Computed values

Hf2CuGe4 [Cmcm], r2SCAN structure, axes c < a < b by LAK → Sharvin conductance per unit area through the (001) plane 0.371 ×10¹⁵ S/m², Sharvin conductance per unit area through the (100) plane 0.410 ×10¹⁵ S/m², Sharvin conductance per unit area through the (010) plane 0.190 ×10¹⁵ S/m², Sharvin conductance per unit area through the (110) plane 0.408 ×10¹⁵ S/m², Sharvin conductance per unit area through the (101) plane 0.358 ×10¹⁵ S/m², Sharvin conductance per unit area through the (011) plane 0.370 ×10¹⁵ S/m²
C16 Zr2Ni [I4/mcm], r2SCAN structure by r2SCAN meta-GGA → Sharvin conductance per unit area through the (001) plane 0.456 ×10¹⁵ S/m², Sharvin conductance per unit area through the (100) plane 0.520 ×10¹⁵ S/m², Sharvin conductance per unit area through the (110) plane 0.518 ×10¹⁵ S/m², Sharvin conductance per unit area through the (101) plane 0.490 ×10¹⁵ S/m², Sharvin conductance per unit area through the (111) plane 0.505 ×10¹⁵ S/m²
LaOs2B2 [Fddd], r2SCAN structure, axes a < b < c by GGA-PBEsol → Sharvin conductance per unit area through the (111) plane 0.291 ×10¹⁵ S/m²
half-Heusler MgNiBi [F-43m] by GGA-PBEsol (remark: not checked against measurements) → Sharvin conductance per unit area through the (001) plane 0.663 ×10¹⁵ S/m², Sharvin conductance per unit area through the (110) plane 0.653 ×10¹⁵ S/m², Sharvin conductance per unit area through the (111) plane 0.678 ×10¹⁵ S/m², average Sharvin conductance per unit area over all plane orientations 0.665 ×10¹⁵ S/m²
antiperovskite Sc3InC, r2SCAN-relaxed structure by r2SCAN meta-GGA (remark: its Fermi surface is small, so slight doping could change this greatly) → Sharvin conductance per unit area through the (001) plane 0.0347 ×10¹⁵ S/m², Sharvin conductance per unit area through the (110) plane 0.0314 ×10¹⁵ S/m², Sharvin conductance per unit area through the (111) plane 0.0321 ×10¹⁵ S/m²
B20 PtAl [No. 198] by TASK (remark: not checked against measurements) → Sharvin conductance per unit area through the (001) plane 0.194 ×10¹⁵ S/m², Sharvin conductance per unit area through the (110) plane 0.188 ×10¹⁵ S/m², Sharvin conductance per unit area through the (111) plane 0.193 ×10¹⁵ S/m², average Sharvin conductance per unit area over all plane orientations 0.191 ×10¹⁵ S/m²
L21 Ni2ZrIn, r2SCAN-relaxed structure by LAK → Sharvin conductance per unit area through the (001) plane 0.628 ×10¹⁵ S/m², Sharvin conductance per unit area through the (110) plane 0.690 ×10¹⁵ S/m², Sharvin conductance per unit area through the (111) plane 0.738 ×10¹⁵ S/m²
LaRh3B2 [No. 191], r2SCAN-relaxed structure by GGA-PBEsol → Sharvin conductance per unit area through the (0001) plane 1.08 ×10¹⁵ S/m², Sharvin conductance per unit area through the (10-10) plane 0.427 ×10¹⁵ S/m², Sharvin conductance per unit area through the (11-20) plane 0.430 ×10¹⁵ S/m², Sharvin conductance per unit area through the (10-11) plane 0.940 ×10¹⁵ S/m²
Cs4Au7Sn2 [R-3m], r2SCAN structure by r2SCAN with spin–orbit coupling → Sharvin conductance per unit area through the (0001) plane 0.181 ×10¹⁵ S/m², Sharvin conductance per unit area through the (10-10) plane 0.120 ×10¹⁵ S/m², Sharvin conductance per unit area through the (11-20) plane 0.117 ×10¹⁵ S/m², Sharvin conductance per unit area through the (10-11) plane 0.125 ×10¹⁵ S/m²
CrB-type SrSi [No. 63], r²SCAN meta-GGA geometry, axes labelled b, a, c from longest to shortest by LAK → Sharvin conductance per unit area through the (111) plane 0.162 ×10¹⁵ S/m²
PdSb2 [Pa-3], r2SCAN structure by LAK → Sharvin conductance per unit area through the (001) plane 0.232 ×10¹⁵ S/m², Sharvin conductance per unit area through the (110) plane 0.237 ×10¹⁵ S/m², Sharvin conductance per unit area through the (111) plane 0.238 ×10¹⁵ S/m²
Rh2B [No. 62], structure optimized with r2SCAN, axes chosen so that c > a > b by r2SCAN with spin–orbit coupling → Sharvin conductance per unit area through the (001) plane 0.463 ×10¹⁵ S/m², Sharvin conductance per unit area through the (100) plane 0.570 ×10¹⁵ S/m², Sharvin conductance per unit area through the (010) plane 0.617 ×10¹⁵ S/m², Sharvin conductance per unit area through the (110) plane 0.613 ×10¹⁵ S/m², Sharvin conductance per unit area through the (101) plane 0.557 ×10¹⁵ S/m², Sharvin conductance per unit area through the (011) plane 0.600 ×10¹⁵ S/m²
CaPt2 [No. 194], r2SCAN-relaxed structure by LAK → Sharvin conductance per unit area through the (0001) plane 0.310 ×10¹⁵ S/m², Sharvin conductance per unit area through the (10-10) plane 0.348 ×10¹⁵ S/m², Sharvin conductance per unit area through the (11-20) plane 0.361 ×10¹⁵ S/m², Sharvin conductance per unit area through the (10-11) plane 0.352 ×10¹⁵ S/m²
CsCl-type PdCu, r2SCAN-relaxed structure by GGA-PBEsol → Sharvin conductance per unit area through the (001) plane 0.905 ×10¹⁵ S/m², Sharvin conductance per unit area through the (110) plane 0.801 ×10¹⁵ S/m², Sharvin conductance per unit area through the (111) plane 0.841 ×10¹⁵ S/m²
HfPtSi [No. 62], structure optimized with r2SCAN, axes chosen so that c > a > b by HSE06 hybrid DFT (remark: its Fermi surface is small, so slight doping could change this greatly) → Sharvin conductance per unit area through the (001) plane 0.0342 ×10¹⁵ S/m², Sharvin conductance per unit area through the (100) plane 0.0344 ×10¹⁵ S/m², Sharvin conductance per unit area through the (010) plane 0.0546 ×10¹⁵ S/m², Sharvin conductance per unit area through the (110) plane 0.0515 ×10¹⁵ S/m², Sharvin conductance per unit area through the (101) plane 0.0349 ×10¹⁵ S/m², Sharvin conductance per unit area through the (011) plane 0.0512 ×10¹⁵ S/m²
Y3Tl5 [Cmcm], r2SCAN structure, axes b < a < c by HSE06 hybrid DFT → Sharvin conductance per unit area through the (001) plane 0.324 ×10¹⁵ S/m², Sharvin conductance per unit area through the (100) plane 0.335 ×10¹⁵ S/m², Sharvin conductance per unit area through the (010) plane 0.297 ×10¹⁵ S/m², Sharvin conductance per unit area through the (110) plane 0.316 ×10¹⁵ S/m², Sharvin conductance per unit area through the (101) plane 0.316 ×10¹⁵ S/m², Sharvin conductance per unit area through the (011) plane 0.316 ×10¹⁵ S/m²
Ta3Be2 [P4/mbm] by r2SCAN with spin–orbit coupling (remark: not checked against measurements) → Sharvin conductance per unit area through the (001) plane 0.941 ×10¹⁵ S/m², Sharvin conductance per unit area through the (100) plane 0.675 ×10¹⁵ S/m², Sharvin conductance per unit area through the (110) plane 0.640 ×10¹⁵ S/m², Sharvin conductance per unit area through the (101) plane 0.911 ×10¹⁵ S/m², Sharvin conductance per unit area through the (111) plane 0.872 ×10¹⁵ S/m², average Sharvin conductance per unit area over all plane orientations 0.775 ×10¹⁵ S/m²
cubic CsHgCl3 [Pm-3m], r2SCAN structure by GGA-PBEsol (remark: without dispersion, so weakly bound layers or chains may lie too far apart; its Fermi surface is small, so slight doping could change this greatly; it has a gap, or nearly one, in some functional, so may be no metal) → Sharvin conductance per unit area through the (001) plane 0.0450 ×10¹⁵ S/m², Sharvin conductance per unit area through the (110) plane 0.0507 ×10¹⁵ S/m², Sharvin conductance per unit area through the (111) plane 0.0513 ×10¹⁵ S/m²
rocksalt YSb, r2SCAN-relaxed structure by r2SCAN meta-GGA (remark: without dispersion, so weakly bound layers or chains may lie too far apart) → Sharvin conductance per unit area through the (001) plane 0.0941 ×10¹⁵ S/m², Sharvin conductance per unit area through the (110) plane 0.0961 ×10¹⁵ S/m², Sharvin conductance per unit area through the (111) plane 0.0981 ×10¹⁵ S/m²
Y3Ag3Ga8 [Immm], r2SCAN structure, axes a < b < c by HSE06 hybrid DFT → Sharvin conductance per unit area through the (001) plane 0.228 ×10¹⁵ S/m², Sharvin conductance per unit area through the (100) plane 0.245 ×10¹⁵ S/m², Sharvin conductance per unit area through the (010) plane 0.162 ×10¹⁵ S/m², Sharvin conductance per unit area through the (110) plane 0.236 ×10¹⁵ S/m², Sharvin conductance per unit area through the (101) plane 0.242 ×10¹⁵ S/m², Sharvin conductance per unit area through the (011) plane 0.202 ×10¹⁵ S/m²
LuRh4B4 [No. 137], r2SCAN-relaxed structure by HSE06 hybrid DFT → Sharvin conductance per unit area through the (001) plane 0.459 ×10¹⁵ S/m², Sharvin conductance per unit area through the (100) plane 0.530 ×10¹⁵ S/m², Sharvin conductance per unit area through the (110) plane 0.514 ×10¹⁵ S/m², Sharvin conductance per unit area through the (101) plane 0.548 ×10¹⁵ S/m², Sharvin conductance per unit area through the (111) plane 0.543 ×10¹⁵ S/m²
YRh3Si2 [No. 74], r²SCAN meta-GGA geometry, axes labelled b, a, c from longest to shortest by r2SCAN meta-GGA → Sharvin conductance per unit area through the (111) plane 0.204 ×10¹⁵ S/m²
YHg [No. 221], r2SCAN-relaxed structure by r2SCAN with spin–orbit coupling → Sharvin conductance per unit area through the (001) plane 0.494 ×10¹⁵ S/m², Sharvin conductance per unit area through the (110) plane 0.565 ×10¹⁵ S/m², Sharvin conductance per unit area through the (111) plane 0.588 ×10¹⁵ S/m²
Hf2InC MAX phase [No. 194], r2SCAN-relaxed structure by LAK → Sharvin conductance per unit area through the (0001) plane 0.149 ×10¹⁵ S/m², Sharvin conductance per unit area through the (10-10) plane 0.446 ×10¹⁵ S/m², Sharvin conductance per unit area through the (11-20) plane 0.425 ×10¹⁵ S/m², Sharvin conductance per unit area through the (10-11) plane 0.442 ×10¹⁵ S/m²
Lu3Ni6Si2 [No. 229], r2SCAN-relaxed structure by LAK → Sharvin conductance per unit area through the (001) plane 0.126 ×10¹⁵ S/m², Sharvin conductance per unit area through the (110) plane 0.126 ×10¹⁵ S/m², Sharvin conductance per unit area through the (111) plane 0.128 ×10¹⁵ S/m²
B20 CoSi by HSE06 hybrid DFT (remark: not checked against measurements; this method has a lower state, which isn't used) → Sharvin conductance per unit area through the (001) plane 0.0234 ×10¹⁵ S/m², Sharvin conductance per unit area through the (110) plane 0.0233 ×10¹⁵ S/m², Sharvin conductance per unit area through the (111) plane 0.0234 ×10¹⁵ S/m², average Sharvin conductance per unit area over all plane orientations 0.0233 ×10¹⁵ S/m²
Hg3NbF6 [No. 162], r2SCAN-relaxed structure by LAK (remark: without dispersion, so weakly bound layers or chains may lie too far apart) → Sharvin conductance per unit area through the (0001) plane 0.00339 ×10¹⁵ S/m², Sharvin conductance per unit area through the (10-10) plane 0.386 ×10¹⁵ S/m², Sharvin conductance per unit area through the (11-20) plane 0.388 ×10¹⁵ S/m², Sharvin conductance per unit area through the (10-11) plane 0.333 ×10¹⁵ S/m²
La4Al5Br2 [No. 65], r²SCAN meta-GGA geometry, axes labelled b, a, c from longest to shortest by LAK → Sharvin conductance per unit area through the (111) plane 0.176 ×10¹⁵ S/m²
SrCu [No. 194], r2SCAN-relaxed structure by HSE06 hybrid DFT (remark: without dispersion, so weakly bound layers or chains may lie too far apart) → Sharvin conductance per unit area through the (0001) plane 0.342 ×10¹⁵ S/m², Sharvin conductance per unit area through the (10-10) plane 0.363 ×10¹⁵ S/m², Sharvin conductance per unit area through the (11-20) plane 0.360 ×10¹⁵ S/m², Sharvin conductance per unit area through the (10-11) plane 0.370 ×10¹⁵ S/m²
Sc3PbB [Pm-3m], r2SCAN structure by LAK → Sharvin conductance per unit area through the (001) plane 0.103 ×10¹⁵ S/m², Sharvin conductance per unit area through the (110) plane 0.102 ×10¹⁵ S/m², Sharvin conductance per unit area through the (111) plane 0.106 ×10¹⁵ S/m²
Al2NiSc [No. 63] by GGA-PBEsol (remark: not checked against measurements) → Sharvin conductance per unit area through the (001) plane 0.354 ×10¹⁵ S/m², Sharvin conductance per unit area through the (100) plane 0.560 ×10¹⁵ S/m², Sharvin conductance per unit area through the (010) plane 0.424 ×10¹⁵ S/m², Sharvin conductance per unit area through the (110) plane 0.564 ×10¹⁵ S/m², Sharvin conductance per unit area through the (101) plane 0.514 ×10¹⁵ S/m², Sharvin conductance per unit area through the (011) plane 0.408 ×10¹⁵ S/m²
B33 ZrNi, r2SCAN-relaxed structure, a < c < b by r2SCAN with spin–orbit coupling (remark: the lattice has imaginary phonons at 295 K in one or more functionals) → Sharvin conductance per unit area through the (001) plane 0.397 ×10¹⁵ S/m², Sharvin conductance per unit area through the (100) plane 0.541 ×10¹⁵ S/m², Sharvin conductance per unit area through the (010) plane 0.446 ×10¹⁵ S/m², Sharvin conductance per unit area through the (110) plane 0.537 ×10¹⁵ S/m², Sharvin conductance per unit area through the (101) plane 0.516 ×10¹⁵ S/m², Sharvin conductance per unit area through the (011) plane 0.401 ×10¹⁵ S/m²